* ZnGeAs2 (Ama2): HSE06 hybrid DFT (remark: doubtful: it includes the strain energy of another functional's geometry) energy relative to the I-42d order 44.01 meV/atom
* CdSnSb2 (Pmm2): r2SCAN meta-GGA energy relative to the I-42d order 19.32 meV/atom
* CuAlSe2 (R3m): PET-OMAD-S (machine-learned potential) energy relative to the I-42d order 75.78 meV/atom
* ordered MgS0.5Te0.5 (P-4m2): SevenNet-l3i5 (machine-learned potential) energy relative to the I-42d order 12.39 meV/atom
* LiAlSe2 (Aem2): WC (remark: doubtful: it includes the strain energy of another functional's geometry) energy relative to the I-42d order 53.05 meV/atom